orthorhombic Cu3SSe2 (No. 63), (130) surface; DFT (r2SCAN); work function 5.42 eV
hexagonal ordered PdIn0.5Ga0.5 (No. 194), (10-13) surface; DFT (r2SCAN); work function 4.51 eV
La5Ni2Al3 (Cmcm), (111) surface, no spin; DFT (r2SCAN); work function 2.92 eV
orthorhombic CNb3 (No. 59), (120) surface; DFT (r2SCAN); work function 4.11 eV